Simulation summary

r2SCAN+D3(BJ) predicts that monoclinic ZrSnS2TeSe in Pm (1 + 1 superlattice) has a mean separation ⟨d⟩ between selenium and its 3 closest neighbors of 2.715 angstrom and a mean separation ⟨d⟩ between tellurium and its 3 closest neighbors of 2.935 angstrom.
r2SCAN meta-GGA predicts that TaNi2Pd in Pmmn has a ΔE_f of -0.3 eV/atom.
r2SCAN meta-GGA gives orthorhombic Ga3AsSb2 in F222 a cell parameter a of 3.114 angstrom, a cell parameter along the b axis of 7.499 angstrom, a c-axis length of 22.54 angstrom, a density of 6.656 g/cm³, an average nearest-neighbor distance of 2.728 angstrom and a mean separation ⟨d⟩ between gallium and its 6 closest neighbors of 2.883 angstrom.
PET-OMat-S (machine-learned potential) predicts that tetragonal Mn2Co2Pt2AlGa in P-4m2 (1 + 1 superlattice) has a shear modulus (VRH average) of 64.81 GPa, a Hill-averaged Young's modulus of 172.6 GPa, a Poisson's ratio (Hill) of 0.332, a polycrystalline longitudinal elastic wave velocity v_l of 4.829 km s⁻¹, a polycrystalline transverse sound velocity of 2.422 km s⁻¹ and a Debye temperature from elastic constants of 340.3 K.
HSE06 hybrid DFT predicts that tetragonal Sr2OTe in P4/nmm has a volume per atom of 27 Å³ per atom.
rev-vdW-DF2 predicts that a sheet of Sc2Se3 (two layers, turned 180°, Se over a deeper Se) has an ionization potential (IP) of 6.4 eV.
SevenNet-0 (machine-learned potential) predicts that hexagonal Ni4BC in P-6m2 (1 + 1 superlattice) has a bulk modulus K of 147 GPa.
OFR2 gives Ti4CrWAl4 in P4/m a magnetization M of 0.3 μB/atom.
rev-vdW-DF2 predicts that trigonal Ga2AlInSe2S2 in P3m1 (1 + 1 superlattice) has a ΔE_f of -0.7 eV/atom.
MACE-MPA-0 (machine-learned potential) predicts that trigonal CoNiIr4Si4 in P-3m1 (1 + 1 superlattice) has a bulk modulus K of 206 GPa.
HSE06 hybrid DFT gives monoclinic AgInSeS in Pc (2 + 2 superlattice) (remark: doubtful: it includes the strain energy of another functional's geometry) a ΔE_f of -0.4 eV/atom.
DFT-LDA predicts that monoclinic Sr2CeZrN4 in P2/m (1 + 1 superlattice) (remark: doubtful: the gap is so narrow that the bands may be inverted) has a hole eff. mass (directional harmonic avg.) of 0.383 m_e.
DFT (PBEsol) gives tetragonal Be8CoIrAl2 in P-4m2 (2 + 2 superlattice) an absorption edge at α = 10 μm⁻¹ of 1.040 eV, a reflectance R at λ = 589 nm of 49.46 %, a refractive index at 589 nm of 4.603, a 589 nm extinction coefficient of 2.244, a refractive index at 193 nm of 1.972 and a 193 nm extinction coefficient of 2.641.
DFT (PBEsol) predicts that tetragonal CrFe2Ru in I-4m2 (remark: doubtful) has a volume per atom of 11 Å³ per atom.
DFT-LDA predicts that Hf2Sn2S2Se5Te in P3m1 (2 + 2 superlattice) (remark: doubtful: it includes the strain energy of another functional's geometry) has a ΔE_f of -0.9 eV/atom.
r2SCAN+rVV10 predicts that BaSrNi2Zn2Si2Ge2 in C222 (1 + 1 superlattice) has a ΔE_f of -0.4 eV/atom.
DFT (PBEsol) predicts that IrRhCo8 in P21/m (2 + 2 superlattice) has a ΔE_f of 0.1 eV/atom.
SCAN+rVV10 gives Hf2FeIr in Fm-3m a near-Fermi-level density of states (DOS, window half-width ≈ 0.4 eV) of 0.413 states/eV per atom, a spin polarization around the Fermi energy of 43.49 % and a largest on-site spin moment of 1.629 μ_B.
HSE06 hybrid DFT gives wurtzite-derived Zn2PN3 a hole eff. mass (directional harmonic avg.) of 0.822 m_e.
HSE06 hybrid DFT gives La4Au3Ga in Pmm2 a calculated bandgap of 0.0 eV.
r2SCAN meta-GGA predicts that monoclinic KSbSTe in P21/m has a conduction-band effective mass of 0.21 m_e.
HSE06 hybrid DFT predicts that tetragonal LiMgYAg in I-4m2 (3 + 3 superlattice) has a ΔE_f of -0.1 eV/atom.
SCAN+rVV10 predicts that Sr3MgSe4 in P4/mmm (remark: doubtful: it includes the strain energy of another functional's geometry) has a ΔE_f of -2.0 eV/atom.
r2SCAN meta-GGA gives rhombohedral Sc4Cu2ZnAl in R-3m a volume per atom of 18 Å³ per atom.